First-principles data

Compound, Symmetry, System, Theory, Remark, Pair binding energy (positive when binding is favorable) [eV]
Cu (copper), Fm-3m, "pair of substitutional tungsten (replacing copper) and interstitial oxygen atoms, 1.89 Å pair in a 108-site cell, 3 host atoms common to both first shells, O–Cu coordination number 3", DFT (r2SCAN), not checked against measurements, 0.446